## In2GaP3 (Imm2), (010) surface plane, slab thickness = 12.1 Å
LDA results
surface energy: 0.83 J/m2

## Zr3C2 (R-3c), (0001) surface, 8.0 Å film
r2SCAN results
surface energy: 1.17 J/m2

## RuCuAl2 (Cmme), (110) surface plane, slab thickness = 6.4 Å
MACE-MPA-0 (machine-learned potential) results
surface energy: 1.59 J/m2

## CuPt-ordered GaAs0.5Sb0.5 (R3m), (11-20) surface plane, slab thickness = 4.2 Å
r2SCAN results
remark: doubtful: it includes the strain energy of another functional's geometry
surface energy: 0.47 J/m2